First-principles data

Calculations on K2Mg2Si2O7 in P-31m (at 3 GPa) with SCAN yield an atomic volume of 11.0 A^3/atom.

With vdW-DF2, we obtain for MoRu4Co in R3 (-0.8% biaxial strain in the (0001) plane) a calculated band gap of 0.00 eV.

With DFT (r2SCAN), we obtain for ZnZrMg in P4/nmm (biaxially strained by +3.6% in the (001) plane, cell otherwise fixed) a N(E) within ~0.2 eV of EF of 0.650 states/eV per atom, an elastic strain energy of 23.85 meV/atom and a half-trace of the in-plane stress tensor (compression negative) of 4.700 GPa.

Calculations on GaAl3P2As2 in Pmm2 with r2SCANh yield a calculated Eg (direct) of 2.246 eV.

With rVV10, we obtain for BiIn2SbTe6 in Pm (+1.5% biaxial strain in the (001) plane) a N(E) within ~0.2 eV of EF of 0.164 states/eV per atom, an elastic strain energy of 2.427 meV/atom and a half-trace of the in-plane stress tensor (compression negative) of 0.749 GPa.

With BLYP, we obtain for BiPtTe in Pmn21 an atomic volume of 29.0 A^3/atom.

With DFT (r2SCAN), we obtain for Ga4YBN6 in P3m1 (remark: without LO-TO splitting) a highest optical phonon frequency at Γ of 1096 cm-1.

Calculations on ZnCuRu in P4/nmm with hybrid DFT (HSE06) yield a calculated band gap of 0.00 eV.

Calculations on Cr3Si-type V3As with DFT (r2SCAN) yield a formation enthalpy of -0.53 eV atom⁻¹.

Calculations on PbSnAg2Br6 in Cm (under biaxial strain of +1% in the (001) plane) with DFT (r2SCAN) yield an elastic strain energy of 0.404 meV/atom and a half-trace of the in-plane stress tensor (compression negative) of 0.163 GPa.

Calculations on NiLaCa in I4mm with MACE-MPA-0 (machine-learned potential) yield a compression modulus of 30 GPa.

With DFT-PBEsol, we obtain for HfGe in Pnma an atomic volume of 17.8 A^3/atom.

With DFT (r2SCAN), we obtain for GaNaSe2 in P-3m1 an electron effective mass m* of 0.40 mₑ.

Calculations on In4Se3S in R3m with TM yield a calculated band gap of 0.73 eV.

Calculations on PtRuCa2O6 in C2/m with DFT-PBEsol yield a magnetization M of 0.15 Bohr magnetons per atom.

Calculations on CoTi2Si in F-43m with DFT (r2SCAN) yield a theoretical density of 5.658 g cm⁻³, an average distance from each atom to its closest neighbor of 2.592 angstrom, a lattice parameter along the a axis of 5.987 angstrom and an average nearest-neighbor distance at the 8-coordinate Si site of 2.592 angstrom.

With DFT-PBEsol, we obtain for ZnPt6Sc in P4/mmm a N(E) within ~0.2 eV of EF of 0.729 states/eV per atom, a Voigt–Reuss–Hill shear modulus of 100.3 GPa, an E_VRH of 263.6 GPa, a stiffness matrix element C11 of 332.6 GPa, a stiffness matrix element C12 of 185.0 GPa and a stiffness matrix element C13 of 190.3 GPa.

Calculations on GaZn2Ag in R3m (sheared by +1.12% between the [1-100] and [11-20] axes) with DFT (r2SCAN) (remark: without LO-TO splitting) yield a highest optical phonon frequency at Γ of 205 cm-1.

With DFT-PBEsol, we obtain for CaBaSeS in P1 a formation enthalpy of -2.08 eV atom⁻¹.

Calculations on rutile TaO2 in P42/mnm with SCAN+rVV10 yield a N(E) within ~0.2 eV of EF of 0.350 states/eV per atom.

Calculations on BiLiRb2 in Cmcm with DFT (r2SCAN) (remark: doubtful) yield a hole effective mass (harmonic mean over directions) of 2.503 mₑ.

With vdW-DF-cx, we obtain for InBPSb in R3m (remark: doubtful: it includes the strain energy of another functional's geometry) a formation enthalpy of 0.22 eV atom⁻¹.

Calculations on Ge2C3 in C2/m with DFT-PBEsol yield a formation enthalpy of 0.93 eV atom⁻¹.

With DFT (r2SCAN), we obtain for LaHfNbO6 in P-31c a lattice parameter along the a axis of 5.393 angstrom, a c-axis lattice parameter of 10.23 angstrom, a theoretical density of 6.526 g cm⁻³, an average distance from each atom to its closest neighbor of 2.055 angstrom, a minimum first-shell distance around Hf of 2.077 angstrom and a longest Hf bond length in the first coordination shell of 2.077 angstrom.